{"formula": "ordered Hf0.5Zr0.5O2", "sg": "Pc", "case": "Ge_Hf, spin state with total moment 0 μB for defect charge 0 and 1 μB for defect charge -1", "xc": "DFT-HSE06", "remark": "one charge is never the lowest (negative U); one vibration describes it poorly; from an extrapolated curve; such values missed their lab check", "S (q = -1, from the q = 0 geometry)": 57}
{"formula": "monoclinic HfO2", "case": "Nb_Hf–H_i, spin-polarized, total moment 1 μB at charge state +1 and 0 μB at charge state 0, not the lowest-energy structure but a metastable one at charge state +1", "xc": "DFT-r2SCAN", "remark": "a lower electronic state was found; one vibration describes it poorly; such values missed their lab check", "S (q = +1, from the q = 0 geometry)": 28, "ħω_eff, charge state q = +1, along the +1/0 configuration coordinate [meV]": 84, "S (q = 0, from the q = +1 geometry)": 33, "ħω_eff, charge state q = 0, along the +1/0 configuration coordinate [meV]": 73}
{"formula": "wurtzite ZnO", "sg": "P63mc", "case": "Ag on Zn's site next to a vacancy of O, net spin 1 μB at charge +2 and 0 μB at charge +1", "xc": "DFT-r2SCAN", "remark": "one vibration describes it poorly; one charge would lose its carrier to a band; from an extrapolated curve; such values missed their lab check", "S (q = +2, from the q = +1 geometry)": 44}
{"formula": "alpha-quartz SiO2", "sg": "P3221", "case": "C_O–Li_i, spin-polarized, total moment 1 μB at charge state +2 and 2 μB at charge state +1, not the lowest-energy structure but a metastable one at charge state +1", "xc": "DD-r²SCAN", "remark": "one charge is never the lowest (negative U); the pair isn't bound at some charges; one vibration describes it poorly; such values missed their lab check", "S (q = +2, from the q = +1 geometry)": 57, "ħω_eff, charge state q = +2, along the +2/+1 configuration coordinate [meV]": 33, "S (q = +1, from the q = +2 geometry)": 170, "ħω_eff, charge state q = +1, along the +2/+1 configuration coordinate [meV]": 20, "FWHM at 0 K of the luminescence from hole capture by a centre of charge +1 [eV]": 0.50}